Computed values

## BaAgMgCl$_6$ (space group C2)
r2SCAN+rVV10 shifted to the HSE06 gap results
calculated offset of the absorption onset above the band gap: 0.16 eV
absorption threshold for vertical transitions at α = 10 μm⁻¹: 1.82 eV
direct optical absorption coefficient α at λ = 589 nm: 0.52 per μm
η$_{max}$ of an ideal 0.5 μm thick solar cell (direct transitions only): 20.7 %

## LuRuO$_4$ (space group P2$_1$/c)
r2SCAN shifted to the HSE06 gap results
calculated offset of the absorption onset above the band gap: 0.05 eV
absorption threshold for vertical transitions at α = 10 μm⁻¹: 2.29 eV
direct optical absorption coefficient α at λ = 589 nm: 2.9 per μm
η$_{max}$ of an ideal 0.5 μm thick solar cell (direct transitions only): 23.3 %

## BaAg2NpBr8 (space group P-1)
r2SCAN+rVV10 shifted to the HSE06 gap results
calculated offset of the absorption onset above the band gap: 0.05 eV
absorption threshold for vertical transitions at α = 10 μm⁻¹: 4.62 eV
direct optical absorption coefficient α at λ = 589 nm: 2.4 per μm
η$_{max}$ of an ideal 0.5 μm thick solar cell (direct transitions only): 19.6 %

## Cu$_2$InBS$_4$ (space group I$\bar{4}$)
r2SCAN shifted to the HSE06 gap results
calculated offset of the absorption onset above the band gap: 0.02 eV
absorption threshold for vertical transitions at α = 10 μm⁻¹: 3.13 eV
direct optical absorption coefficient α at λ = 589 nm: 0.00 per μm
η$_{max}$ of an ideal 0.5 μm thick solar cell (direct transitions only): 12.7 %